Simulation summary

gaseous PtHMe(cod)⁺, doublet, cation of: (1,5-cyclooctadiene)hydrido(methyl)platinum
functional: ωB97X-D3(BJ)
Hirshfeld spin population on the methyl ligand: 0.38
Hirshfeld spin population on the 1,5-cyclooctadiene ligand: 0.19